Calculated properties

r2SCAN+rVV10//rev-vdW-DF2 run on cyclo[CH(SiCl3)CHCHCHCH] in the adsorbed state on the (210) facet of HfSi terminated by silicon (Miller indices for b < c < a) (remark: the same calculation in rev-vdW-DF2 missed its lab check) finished: adsorption energy E_ads (negative = bound) = -1.20 eV, E_form using HCl, SiH4, CH4 and H2 gases as references = 2.88 eV
r2SCAN-D4/SMD//B3LYP-D4 run on aqueous cleavage of the Ge-Ge bond of GeH3-GeH3 (a cluster model of germanium) by OH⁻ with N(CH3)4⁺, adduct-free direct pathway, 1 M etchant as a preformed complex, 3 added explicit waters (remark: this method missed its lab check; a structure keeps a stray imaginary mode; ωB97M-V's barriers for Ge and SiGe are far above those from measured etch rates) finished: activation free energy at 25 °C (largest rise from the reactants or any earlier minimum) = 89.5 kJ mol⁻¹, log₁₀(k_TST/s⁻¹) per bond (25 °C, [preassociated etchant] = 1 M) = -2.9
DFT (r2SCAN) run on amorphous In-Zn oxide (In:Zn = 1:3), Zn atom (bonded to 4 O; 3.50 Å from the defect) at an O vacancy (charge +2; the missing O was bonded to 1 In and 2 Zn; nearest metals Zn at 2.2 Å, In at 2.2 Å, Zn at 2.2 Å, Zn at 2.5 Å and Zn at 2.8 Å) (remark: not checked against measurements; a learned potential made the glass; without the cell's charged background, about 0.2 eV higher per unit of positive charge; with the core hole its sign may differ) finished: initial-state Zn 1s core-level shift (CLS) from the mean Zn binding energy in the defect-free film = 0.05 eV, initial-state contribution to the Zn 1s binding energy shift, referenced to the same atom with no defect present = 0.26 eV
hybrid DFT (HSE06) run on cubic SrTiO3 [Pm-3m], Re on Sr's site finished: nearest-neighbour Re–O distance, charge state +5 = 1.68 angstrom, Δr(Re) from the lattice site, q = +5 = 0.86 angstrom, nearest-neighbour Re–O distance, charge state +4 = 1.68 angstrom, Δr(Re) from the lattice site, q = +4 = 0.82 angstrom, nearest-neighbour Re–O distance, charge state +2 = 1.90 angstrom, Δr(Re) from the lattice site, q = +2 = 1.00 angstrom
DD-PBE0 on HSE06 geometries run on monoclinic HfO2 [P21/c], N on O's site next to Ti on Hf's site, charge 0, spin 1/2, on the O site with 3 Hf at a mean 2.08 Å, about C1 symmetry, nucleus: Ti with 6 O at 1.87 to 2.29 Å and 1 N at 1.95 Å, part of the defect, 1.95 Å from the atom with the most spin (remark: this charge is never the stable one) finished: Voronoi spin population of the atom = -0.026 electrons
r2SCAN+rVV10 run on hydroxylated α-Al2O3(0001), with 15.3 bridging OH per nm², band of the O-H stretch of OH bonded to two Al (the lower in wavenumber of 2 such; one mode per cell) at the reacting site before the step Ru(chd)(CO)3 → Ru(chd)(CO)2* + CO (chd = 1,3-cyclohexadiene), 1.4 nm² cell (remark: such values missed their lab check in r2SCAN+rVV10) finished: harmonic frequency = 3806 cm^-1, anharmonic wavenumber estimated from a Morse potential = 3619 cm^-1, harmonic wavenumber after deuteration (H → D) = 2769 cm^-1
hybrid DFT (HSE06) run on hexagonal GaN, point defect W_i, charge +1, spin 1/2, about Cs symmetry, nucleus: Ga with 4 N at 1.89 to 1.98 Å and 1 W at 2.57 Å, 2.57 Å from the atom with the most spin (remark: the isotropic part lacks core polarization) finished: gallium-69 contact hyperfine constant = -34.1 MHz, axial hyperfine coupling constant b of ⁶⁹Ga (with A∥ = a + 2b) = 2.78 MHz
transition-state theory on r2SCAN+rVV10 run on H adatom on Rh(100) (remark: this method missed its lab check on barriers; the program warned about an electronic state; only a scale, as the barrier is under 3 kT) finished: rate constant k_hop(25 °C) per path, easiest direction = 5.3e+12 s⁻¹, rate constant k_hop(100 °C) per path, easiest direction = 6.1e+12 s⁻¹, rate constant k_hop(250 °C) per path, easiest direction = 7.5e+12 s⁻¹, rate constant k_hop(400 °C) per path, easiest direction = 8.7e+12 s⁻¹